DFT results

crystal & space group & theory & result \\
\hline
Al5PSb4 & R3m & PET-OMAD-S+D3(BJ) (machine-learned potential) & shear modulus (Hill average) 28.60 GPa; Young's modulus (Hill average) 73.87 GPa; elastic constant C11 101.3 GPa; elastic constant C12 38.90 GPa; elastic constant C13 34.48 GPa; elastic constant C33 113.8 GPa \\
In3Bi3Te2Se4 & P1 & MACE-MPA-0 (machine-learned potential) & shear modulus (Hill average) 10.59 GPa; Young's modulus (Hill average) 28.12 GPa; highest zone-centre vibration of the computed cell 145.0 cm⁻¹; energy of mixing from InBiTe2 and InBiSe2 in the R3m structure 9.413 meV/atom; Poisson's ratio (Hill average) 0.328; longitudinal speed of sound in a polycrystal 2.508 km/s \\
IrPdPtAgO$_{6}$ & #146 & SevenNet-0 (machine-learned potential) & shear modulus (Hill average) 25.67 GPa; Young's modulus (Hill average) 72.49 GPa; elastic constant C11 181.6 GPa; elastic constant C12 148.6 GPa; elastic constant C13 109.2 GPa; elastic constant C33 157.2 GPa \\
PtAu$_{8}$Ag$_{6}$ & #148 & EAM (force field) & shear modulus (Hill average) 20.86 GPa; Young's modulus (Hill average) 59.48 GPa; elastic constant C11 175.4 GPa; elastic constant C12 117.4 GPa; elastic constant C13 109.1 GPa; elastic constant C33 180.4 GPa \\